Calculated properties

We ran PBEsol on ordered La2Se2.5S0.5 (space group P-1) and found that its formation energy per atom is -1.9 eV/atom.
When ZrNb2WS8 (space group P3m1) is calculated with rVV10, the formation energy per atom is -1.1 eV/atom.
We ran LDA on MnPtO4 (space group P-1) (remark: doubtful: it includes the strain energy of another functional's geometry) and found that its formation energy per atom is -1.3 eV/atom.
We ran N12 on SnGeSi2O8 (space group P2/m) and found that its formation energy per atom is -2.1 eV/atom.
When MgZnC2N4 (space group R-3m) (1 + 1 superlattice) is calculated with rVV10 (remark: doubtful: it includes the strain energy of another functional's geometry), the formation energy per atom is -0.4 eV/atom.
When PbHgS2 (space group C2/m) is calculated with LDA (remark: doubtful: it includes the strain energy of another functional's geometry), the formation energy per atom is -0.4 eV/atom.
We ran HSE06 on ordered LaZn0.5Cd1.5 (space group P-6m2) and found that its formation energy per atom is -0.4 eV/atom.
We ran PBEsol+SOC on ScTiAg (space group P4/nmm) (remark: doubtful: it includes the strain energy of another functional's geometry) and found that its formation energy per atom is -0.1 eV/atom.
When RbCdYBr6 (space group P312) is calculated with LDA (remark: doubtful: it includes the strain energy of another functional's geometry), the formation energy per atom is -1.8 eV/atom.
We ran HSE06 on tungsten diarsenide (space group P6_422) and found that its formation energy per atom is 0.4 eV/atom.
When PdTeI2 (space group P2_1/m) is calculated with r2SCAN+D3(BJ), the formation energy per atom is -0.4 eV/atom.
We ran SCAN+rVV10 on CsCu4P3 (space group R-3m) and found that its formation energy per atom is -0.1 eV/atom.
When SrAl2Te2Se2 (space group Pnc2) is calculated with AM05, the formation energy per atom is -1.0 eV/atom.
We ran PBEsol on Si2CGe (space group R3m) and found that its formation energy per atom is 0.3 eV/atom.
When SrAg2Sn3 (space group P6/mmm) is calculated with BLYP, the formation energy per atom is -0.1 eV/atom.
We ran OFR2 on MoTa3Nb2C3 (space group P3m1) and found that its formation energy per atom is -0.6 eV/atom.
We ran r2SCAN+rVV10 on Hg3Zn2S4Te (space group R3m) (remark: doubtful: it includes the strain energy of another functional's geometry) and found that its formation energy per atom is -0.5 eV/atom.
When Pb3STeSe (space group C2/m) is calculated with vdW-DF-cx (remark: doubtful: it includes the strain energy of another functional's geometry), the formation energy per atom is -0.5 eV/atom.
We ran SevenNet-l3i5 (machine-learned potential) on ZrRu3B (space group Pm-3m) and found that its formation energy per atom is -0.5 eV/atom.
When SrLaCo2N2 (space group P-4m2) is calculated with PET-OMat-S (machine-learned potential), the formation energy per atom is -0.7 eV/atom.
When V4AlC2P (space group P-6m2) is calculated with PET-OMAD-S (machine-learned potential), the formation energy per atom is -0.7 eV/atom.
We ran r2SCAN on Ti4C3 (space group R3m) and found that its formation energy per atom is -0.9 eV/atom.
When KNa2SbSeS3 (space group Cm) is calculated with r2SCAN, the formation energy per atom is -1.0 eV/atom.
We ran MS1 on BaAg2Sb4 (space group Fddd) (remark: doubtful: it includes the strain energy of another functional's geometry) and found that its formation energy per atom is -0.2 eV/atom.